Calculated properties

crystal, symmetry, system, method, remark, result
ZrWN2 (zirconium tungsten nitride), "P-6m2, No. 187", -, r2SCAN, -, N(E) within ~0.4 eV of EF 0.361 states/eV per atom
CrPt6In intermetallic, "P4/mmm, No. 123", "neutral interstitial C (C_i), cell size N_atoms = 32", TM, -, N(E) within ~0.4 eV of EF 0.796 states/eV per atom; spin polarisation in the vicinity of the Fermi level 40.06 %; maximum local spin moment 2.630 μ_B
W2MnB2 (tungsten manganese boride), "P4/mbm, No. 127", -, HSE12, not the ground state, N(E) within ~0.4 eV of EF 0.204 states/eV per atom; spin polarisation in the vicinity of the Fermi level 40.73 %; maximum local spin moment 3.585 μ_B
BaIn4Ge2 (barium indium germanide), "P42/mnm, No. 136", "substitutional Si on the Ge site (SiGe), 1/8 substitution", PBEsol, -, N(E) within ~0.4 eV of EF 0.465 states/eV per atom
N1 O3 Zr8, "C2/m, No. 12", "neutral Zr vacancy (VZr) (site 2 of 3), cell size N_atoms = 36", PBEsol, -, N(E) within ~0.4 eV of EF 0.593 states/eV per atom
Al1 As3 Ga7 N5, "Cm, No. 8", "neutral Ga antisite on the As site (GaAs) (site 1 of 3), cell size N_atoms = 32", LDA, -, N(E) within ~0.4 eV of EF 0.100 states/eV per atom
Ti3TaAl2N2 (titanium tantalum aluminum nitride), "P3m1, No. 156", -, rev-vdW-DF2, -, N(E) within ~0.4 eV of EF 0.428 states/eV per atom
S3 Sn1 Te1 V1, "P3m1, No. 156", "neutral S antisite on the Te site (S_Te), cell size N_atoms = 24", rVV10, -, N(E) within ~0.4 eV of EF 0.457 states/eV per atom; spin polarisation in the vicinity of the Fermi level 66.89 %; total magnetic moment per cell 4.571 μ_B; maximum local spin moment 1.240 μ_B
blue gold (AuIn2), -, "substitutional Be on the In site (BeIn), 1/16 substitution", HSE06, doubtful, N(E) within ~0.4 eV of EF 0.258 states/eV per atom
C1 La1 Si2 V2, "P4/mmm, No. 123", "substitutional Al on the Si site (Al_Si), 1/8 substitution", LDA, -, N(E) within ~0.4 eV of EF 0.644 states/eV per atom
A15 Cr3Ge, -, -, PBEsol, -, N(E) within ~0.4 eV of EF 0.756 states/eV per atom
Ir2Pt intermetallic, "Cmcm, No. 63", -, HSE06, -, N(E) within ~0.4 eV of EF 0.852 states/eV per atom
CaCu2Ga3 intermetallic, "P6/mmm, No. 191", "neutral Ca vacancy (VCa), cell size N_atoms = 36", PBEsol, -, N(E) within ~0.4 eV of EF 0.309 states/eV per atom
PdCuIn4 intermetallic, "I422, No. 97", "substitutional Au on the Pd site (AuPd), 12.5% Au doping", r2SCAN, -, N(E) within ~0.4 eV of EF 0.386 states/eV per atom
LaAl3Si (lanthanum aluminum silicide), "I4mm, No. 107", "substitutional Ga on the Al site (GaAl) (5-fold site), 1/15 substitution", r2SCAN, -, N(E) within ~0.4 eV of EF 0.407 states/eV per atom
ordered Zr0.8Ti0.2N, "I4/m, No. 87", "neutral Zr vacancy (VZr), cell size N_atoms = 30", BEEF-vdW, -, N(E) within ~0.4 eV of EF 0.293 states/eV per atom
Hf3C2Si, P63/mmc, "neutral B interstitial, 36-atom cell", r2SCAN, -, N(E) within ~0.4 eV of EF 0.252 states/eV per atom
ZrIr intermetallic, "P21/m, No. 11", "neutral Zr antisite on the Ir site (ZrIr) (14-fold site), cell size N_atoms = 32", HSE06, -, N(E) within ~0.4 eV of EF 0.450 states/eV per atom
C2 Te1 Y4, "P21/m, No. 11", "neutral Te vacancy (VTe), cell size N_atoms = 28", vdW-DF2, -, N(E) within ~0.4 eV of EF 0.601 states/eV per atom
Ti3AuAl2 intermetallic, "P4/mmm, No. 123", "neutral interstitial H (H_i), cell size N_atoms = 24", HSE06, -, N(E) within ~0.4 eV of EF 0.593 states/eV per atom
Co2ZrSi2, I4/mmm, "Sr substituting for Zr, 1 in 5", r2SCAN, -, N(E) within ~0.4 eV of EF 0.496 states/eV per atom
Cu2 Ge1 S1 Se2, "Cm, No. 8", -, r2SCAN, -, N(E) within ~0.4 eV of EF 0.215 states/eV per atom
Sc6ZrS8 (scandium zirconium sulfide), "Fm-3m, No. 225", -, HSE06, -, N(E) within ~0.4 eV of EF 0.426 states/eV per atom
IrRh2Co4 intermetallic, "C2/m, No. 12", "substitutional Ag on the Rh site (AgRh), 1/10 substitution", HSE06, -, N(E) within ~0.4 eV of EF 0.378 states/eV per atom; spin polarisation in the vicinity of the Fermi level -34.29 %; total magnetic moment per cell 51.93 μ_B; maximum local spin moment 2.316 μ_B
S1 Sb3 Sc5, "P-31m, No. 162", "substitutional Cl on the S site (ClS), 1/6 substitution", SCAN+rVV10, -, N(E) within ~0.4 eV of EF 0.665 states/eV per atom
Sc2AgCd intermetallic, "Pmma, No. 51", -, r2SCAN, -, N(E) within ~0.4 eV of EF 0.840 states/eV per atom
La2Cu3MnGe4 (lanthanum copper manganese germanide), "P-4m2, No. 115", "neutral Mn antisite on the Ge site (MnGe) (site 1 of 3), cell size N_atoms = 30", WC, -, N(E) within ~0.4 eV of EF 0.443 states/eV per atom; spin polarisation in the vicinity of the Fermi level -6.41 %; total magnetic moment per cell 15.97 μ_B; maximum local spin moment 3.997 μ_B
Al4Hf2ZrC6 (aluminum hafnium zirconium carbide), "R3m, No. 160", "substitutional N on the C site (NC) (site 2 of 6), 1/24 substitution", r2SCAN+SOC, -, N(E) within ~0.4 eV of EF 0.092 states/eV per atom
VRuCoSi3 (vanadium ruthenium cobalt silicide), "R3m, No. 160", "neutral Ru antisite on the Co site (Ru_Co), cell size N_atoms = 24", r2SCAN, -, N(E) within ~0.4 eV of EF 0.567 states/eV per atom
GaAl4Se7 (gallium aluminum selenide), "Pmn21, No. 31", "neutral Al antisite on the Se site (AlSe) (site 1 of 4), cell size N_atoms = 24", r2SCAN+SOC, -, N(E) within ~0.4 eV of EF 0.128 states/eV per atom
BaScAu intermetallic, "P4/nmm, No. 129", "substitutional Lu on the Sc site (LuSc), 1/8 substitution", HSE12s, -, N(E) within ~0.4 eV of EF 1.144 states/eV per atom
Zr3Pt4Si4 (zirconium platinum silicide), "C2/m, No. 12", "substitutional Al on the Si site (AlSi) (next to 6 Pt and 3 Zr), 1/12 substitution", r2SCAN, -, N(E) within ~0.4 eV of EF 0.313 states/eV per atom